Crystal & Symmetry & System & Theory & Theoretical E$_g$ [eV] \\
\hline
BSi$_2$As & I$\bar{4}$2d, No. 122 & (100) in-plane biaxial strain of -0.5% & r2SCAN & 0.22 \\
Ba2ZrTaO6 & Fm-3m & on the lattice of Ba2TiTaO6 & r2SCAN & 0.00 \\
TlCdRhCl6 & P312 & - & rMS-RPBEl & 2.13 \\
LiBeSb & P6$_3$mc, No. 186 & - & PBEsol+D3(BJ)+SOC & 0.66 \\
Ca2PdIn & Cmmm & - & HSE06 & 0.00 \\
Ir$_3$Cu & R$\bar{3}$m, No. 166 & using the Ir$_3$Pt cell parameters & HSE06 & 0.00 \\
BaBi$_2$O$_4$ & C2/m, No. 12 & P = 3 GPa & r²SCAN+D3(BJ)-ATM & 2.95 \\
LaSc$_3$InN$_5$ & Imm2, No. 44 & - & r²SCAN+rVV10 & 0.51 \\